DFT results

NaLaOs4P4 in C2/m, without spin polarization by r2SCAN+rVV10 -> theoretical density 10.09 g/cm3, cohesive energy Ec 6.02 eV atom⁻¹, N(EF) 0.40 per eV per atom
Ba2UHfO6 in Fm-3m by r2SCAN -> theoretical density 8.13 g/cm3, E_compound − E_competing phases 26 meV atom⁻¹, cohesive energy Ec 6.80 eV atom⁻¹
sodium metaborate in P2_1/c by r2SCAN+rVV10 -> theoretical density 2.71 g/cm3, E_compound − E_competing phases 38 meV atom⁻¹, cohesive energy Ec 5.71 eV atom⁻¹ [measured: NaBO2 (R-3c): density 2464 kg/m³ (298 K)]
FeB2O4 in Pc by r2SCAN+U -> theoretical density 3.90 g/cm3, E_compound − E_competing phases 45 meV atom⁻¹
Sr2OsH6 in Fm-3m by r2SCAN -> theoretical density 5.58 g/cm3, cohesive energy Ec 3.55 eV atom⁻¹
Cs4EuAl2Te6 in C2/m by PBE -> theoretical density 3.92 g/cm3, E_compound − E_competing phases 47 meV atom⁻¹, cohesive energy Ec 3.01 eV atom⁻¹
gadolinium fluoride in Pnma by r2SCAN -> theoretical density 7.08 g/cm3, E_compound − E_competing phases -1053 meV atom⁻¹, cohesive energy Ec 6.08 eV atom⁻¹ [measured: density 7.05 g/cm³]
FeAg7O2 in R-3m by r2SCAN -> theoretical density 9.13 g/cm3, E_compound − E_competing phases 18 meV atom⁻¹, cohesive energy Ec 3.47 eV atom⁻¹, N(EF) 0.24 per eV per atom
Rb3CuZrS4 in P2/c by r2SCAN -> theoretical density 3.13 g/cm3, E_compound − E_competing phases 71 meV atom⁻¹, cohesive energy Ec 4.00 eV atom⁻¹
Mn2PN3 in P1 by r2SCAN+rVV10 -> theoretical density 4.73 g/cm3, E_compound − E_competing phases 30 meV atom⁻¹, cohesive energy Ec 4.84 eV atom⁻¹
Fe2RhAl2 in Cmmm by r2SCAN -> theoretical density 6.99 g/cm3, E_compound − E_competing phases 64 meV atom⁻¹, cohesive energy Ec 4.93 eV atom⁻¹, N(EF) 0.51 per eV per atom
Co3Ga3Ge in R3m by r2SCAN -> theoretical density 8.56 g/cm3, cohesive energy Ec 3.94 eV atom⁻¹, N(EF) 0.377 per eV per atom
KNbV2O8 in Pmn2_1, without spin polarization by r2SCAN+rVV10 -> theoretical density 3.64 g/cm3, cohesive energy Ec 6.01 eV atom⁻¹
CsTaTe3 in Cmc2_1 by r2SCAN -> theoretical density 6.20 g/cm3, E_compound − E_competing phases -81 meV atom⁻¹, N(EF) 0.26 per eV per atom
thiocyanogen in C2 by r2SCAN+D4 -> theoretical density 1.70 g/cm3, E_compound − E_competing phases 562 meV atom⁻¹
LaAuSi in P2_13 by r2SCAN -> theoretical density 8.49 g/cm3, cohesive energy Ec 4.86 eV atom⁻¹, N(EF) 0.266 per eV per atom
Gd2Co3As in R-3m by r2SCAN -> theoretical density 9.00 g/cm3, E_compound − E_competing phases 280 meV atom⁻¹, cohesive energy Ec 4.54 eV atom⁻¹, N(EF) 0.26 per eV per atom
FeV2O4 in Fd-3m by r2SCAN+U -> theoretical density 4.83 g/cm3, E_compound − E_competing phases -36 meV atom⁻¹ [measured: density 4.89 g/cm³ (spinel, X-ray density)]
BiGaO3 in Cm by r2SCAN+U -> theoretical density 7.59 g/cm3
Co5O8 in C2 by r2SCAN+U -> theoretical density 5.45 g/cm3, E_compound − E_competing phases 98 meV atom⁻¹
SrHgCdF6 in Imm2 by r2SCAN+rVV10 -> theoretical density 6.66 g/cm3, E_compound − E_competing phases 15 meV atom⁻¹, cohesive energy Ec 3.84 eV atom⁻¹
SiF in P-3m1 by r2SCAN+rVV10 -> theoretical density 2.16 g/cm3, E_compound − E_competing phases 332 meV atom⁻¹, cohesive energy Ec 4.64 eV atom⁻¹
MgZnSb in Pnma by PBE -> theoretical density 5.15 g/cm3, E_compound − E_competing phases 98 meV atom⁻¹, cohesive energy Ec 1.89 eV atom⁻¹, N(EF) 0.23 per eV per atom
Ba3CaRu2O9 in P-3m1 by r2SCAN -> theoretical density 6.32 g/cm3, E_compound − E_competing phases -75 meV atom⁻¹, cohesive energy Ec 5.47 eV atom⁻¹